Simulation summary

wurtzite aluminum nitride, germanium-oxygen pair (GeAl–ON), charge +1, spin 1/2, about Cs symmetry, nucleus: Al with 1 O at 1.84 Å and 3 N at 1.86 to 1.89 Å, 3.3 Å from the atom with the most spin; DD-PBE0 on HSE06 geometries (remark: this charge is never the stable one); e²qQ/h of ²⁷Al 10.4 MHz; Voronoi spin population of the atom 0.001 electrons
alpha-aluminum oxide in R3̄c, yttrium-oxygen pair (Y_Al–Oᵢ), charge +2, spin 1, about C1 symmetry, nucleus: Al with 6 O at 1.80 to 2.04 Å, 3.19 Å from the atom with the most spin; r2SCAN on HSE06 geometries; e²qQ/h of ²⁷Al -5.46 MHz; Voronoi spin population of the atom 0.012 electrons